Task: estimate the WC result for a neutral vacancy on the I sublattice (V_I) in a sheet of InYI₆ (supercell of 32 atoms).
Answer: total spin magnetic moment of the cell 1 μ_B and largest on-site spin moment 0.337 μ_B

Task: estimate the PBEsol result for O-site N (N_O) (next to 3 Ge) in TiGeO₄ (Pmmm, orthorhombic) (6.25% N substitution).
Answer: total spin magnetic moment of the cell 1 μ_B and largest on-site spin moment 0.670 μ_B

Q: What does r2SCAN+D3(BJ) give for Ga substituting for Mo in wolframite-type MgMoO4 (P2/c) (1 in 4)?
A: The total spin magnetic moment of the cell is 3 μ_B and the largest on-site spin moment is 0.791 μ_B.

Task: estimate the r2SCAN result for Ag substituting for Y in rock-salt YN (Fm-3m) (1 in 16) (remark: doubtful).
Answer: total spin magnetic moment of the cell 0.074 μ_B and largest on-site spin moment 0.012 μ_B

Task: estimate the LDA result for Al-site Na (Na_Al) (site 1 of 2) in calcium monoaluminate (CaAl₂O₄) (P2₁/m, monoclinic) (1/8 substitution).
Answer: total spin magnetic moment of the cell 2 μ_B and largest on-site spin moment 0.466 μ_B

Task: estimate the TM result for Bi-site Cu (Cu_Bi) in rhombohedral AlBiO₃ (1/8 substitution).
Answer: total spin magnetic moment of the cell 2 μ_B and largest on-site spin moment 0.787 μ_B

Q: What does r2SCAN+D3(BJ) give for Y-site Hf (Hf_Y) in YKSiS₄ (P2₁, monoclinic) (1/4 substitution)?
A: The total spin magnetic moment of the cell is 1 μ_B and the largest on-site spin moment is 0.477 μ_B.

Task: estimate the r2SCAN+rVV10 result for Ru-site Bi (Bi_Ru) in RuLaSbO₆ (P312, trigonal) (1/6 substitution).
Answer: total spin magnetic moment of the cell 11 μ_B and largest on-site spin moment 1.472 μ_B

Q: What does r2SCAN+rVV10 give for a neutral vacancy on the Pt sublattice (V_Pt) in NiPtFe₂ (I4/mmm, tetragonal) (supercell of 32 atoms) (remark: doubtful)?
A: The total spin magnetic moment of the cell is 56.69 μ_B.

Task: estimate the PBEsol result for a neutral Ru-on-Co antisite defect (Ru_Co) (next to 9 Co and 3 Ni) in NiCo₂Ru (P3m1, trigonal) (supercell of 36 atoms) (remark: doubtful).
Answer: total spin magnetic moment of the cell 25.59 μ_B

Task: estimate the r2SCAN result for Si-site Nb (Nb_Si) in low cristobalite (silicon(IV) oxide) (12.5% Nb substitution).
Answer: total spin magnetic moment of the cell 1 μ_B and largest on-site spin moment 0.426 μ_B

Q: What does mTASK give for Se-site Bi (Bi_Se) (site 2 of 2) in RbSe (P31m, trigonal) (1/18 substitution)?
A: The total spin magnetic moment of the cell is 1.003 μ_B and the largest on-site spin moment is 0.344 μ_B.

Task: estimate the PBEsol result for Cu-site Co (Co_Cu) (site 2 of 2) in kesterite-type ZnCu₂GeTe₄ (1/10 substitution) (remark: doubtful: the moment doesn't fit the electron count, so bands are partly filled on this k-mesh).
Answer: total spin magnetic moment of the cell 1.707 μ_B and largest on-site spin moment 1.398 μ_B

Task: estimate the r2SCAN result for Mo-site Ta (Ta_Mo) in Mo₂VTiO₁₀ (P4, tetragonal) (1/4 substitution).
Answer: total spin magnetic moment of the cell 1 μ_B and largest on-site spin moment 0.472 μ_B

Q: What does LMBJ give for O-site N (N_O) (site 2 of 2) in LuGe₂TaO₈ (I4̄, tetragonal) (1/16 substitution)?
A: The total spin magnetic moment of the cell is 1 μ_B and the largest on-site spin moment is 0.611 μ_B.

Task: estimate the PBEsol result for a neutral native H interstitial (Hᵢ) in PdKCsH₄ (I4̄m2, tetragonal) (supercell of 56 atoms).
Answer: total spin magnetic moment of the cell 1 μ_B and largest on-site spin moment 0.166 μ_B

Q: What does r2SCAN give for O-site N (N_O) (site 2 of 3) in InAgSe₂O₈ (C2/m, monoclinic) (1/32 substitution)?
A: The total spin magnetic moment of the cell is 1 μ_B and the largest on-site spin moment is 0.356 μ_B.

Q: What does r2SCAN give for a neutral B vacancy (4-fold site) in K3B6O10Cl (R3m) (60-atom cell)?
A: The total spin magnetic moment of the cell is 3 μ_B and the largest on-site spin moment is 0.548 μ_B.

Task: estimate the rMS-RPBEl result for Nb-site Gd (Gd_Nb) in monoclinic wolframite scandium orthoniobate (1/4 substitution).
Answer: total spin magnetic moment of the cell 5 μ_B and largest on-site spin moment 6.705 μ_B

Task: estimate the r2SCAN result for Cr-site Fe (Fe_Cr) (site 1 of 2) in CrCaF₅ (C2/m, monoclinic) (1/4 substitution).
Answer: total spin magnetic moment of the cell 1.999 μ_B and largest on-site spin moment 4.275 μ_B

Task: estimate the PBEsol result for In substituting for Mg in bridgmanite (MgSiO3) (Pnma) (1 in 8).
Answer: total spin magnetic moment of the cell 0.926 μ_B and largest on-site spin moment 0.245 μ_B

Task: estimate the PBEsol result for Fe substituting for Pb in alpha-PbO2 (Pbcn) (1 in 8) (remark: doubtful: the moment doesn't fit the electron count, so bands are partly filled on this k-mesh).
Answer: total spin magnetic moment of the cell 2.495 μ_B and largest on-site spin moment 1.874 μ_B

Task: estimate the LDA result for Ba substituting for Cs in Cs2NiP2S6 (P21/c) (1 in 8).
Answer: total spin magnetic moment of the cell 7 μ_B and largest on-site spin moment 1.147 μ_B

Task: estimate the optPBE-vdW result for Zn-site Cu (Cu_Zn) in Zn₂CdS₂Te (Imm2, orthorhombic) (25% Cu substitution) (remark: doubtful).
Answer: total spin magnetic moment of the cell 0.104 μ_B and largest on-site spin moment 0.022 μ_B

Q: What does PBEsol+SOC give for Be-site Co (Co_Be) in bromellite (beryllium monoxide) (1/36 substitution)?
A: The total spin magnetic moment of the cell is 2.999 μ_B, the largest on-site spin moment is 2.424 μ_B and the largest orbital moment magnitude on any atom is 0.145 μ_B.

Task: estimate the r2SCAN result for a neutral vacancy on the Cl sublattice (V_Cl) (next to 1 Mg and 2 Mn) in Mn₂MgCl₆ (C2/m, monoclinic) (supercell of 36 atoms) (remark: not the ground state).
Answer: total spin magnetic moment of the cell 39 μ_B and largest on-site spin moment 4.506 μ_B

Q: What does BEEF-vdW give for Mg-site Zr (Zr_Mg) in dimagnesium silicide (Mg₂Si) (Fm3̄m, cubic) (2.5% Zr substitution) (remark: doubtful)?
A: The total spin magnetic moment of the cell is 0.497 μ_B and the largest on-site spin moment is 0.131 μ_B.

Q: What does PBEsol give for Mo-site Mg (Mg_Mo) (site 1 of 2) in beta′-molybdic anhydride (1/8 substitution) (remark: doubtful: the cell isn't fully relaxed)?
A: The total spin magnetic moment of the cell is 3.146 μ_B and the largest on-site spin moment is 1.008 μ_B.

Task: estimate the r2SCAN+D3(BJ) result for a neutral vacancy on the Sb sublattice (V_Sb) in CuRbCs₄Sb₂ (R3̄m, rhombohedral) (supercell of 32 atoms).
Answer: total spin magnetic moment of the cell 1 μ_B and largest on-site spin moment 0.044 μ_B

Q: What does EV93 give for a neutral vacancy on the Ba sublattice (V_Ba) (8-fold site) in CrBa₃O₅ (I4/mcm, tetragonal) (supercell of 36 atoms)?
A: The total spin magnetic moment of the cell is 6.012 μ_B and the largest on-site spin moment is 1.476 μ_B.

Q: What does r2SCAN give for Se-site P (P_Se) (site 5 of 6) in Zn₂Cd₂Se₃Te (Pm, monoclinic) (1/12 substitution) (remark: doubtful: the moment doesn't fit the electron count, so bands are partly filled on this k-mesh)?
A: The total spin magnetic moment of the cell is 0.556 μ_B and the largest on-site spin moment is 0.155 μ_B.

Task: estimate the r2SCAN result for a neutral vacancy on the Ba sublattice (V_Ba) in barium aluminum niobate (Ba₂AlNbO₆) (P4/mmm, tetragonal) (supercell of 30 atoms).
Answer: total spin magnetic moment of the cell 2 μ_B and largest on-site spin moment 0.380 μ_B